We ran r²SCAN on Ni2Li7As3 (P3m1, #156) and found that its formation energy from the elements is -0.59 eV atom⁻¹.

When WRb2Se4 (Pnma, #62) is calculated with r2SCAN+rVV10, the formation energy from the elements is -0.98 eV atom⁻¹.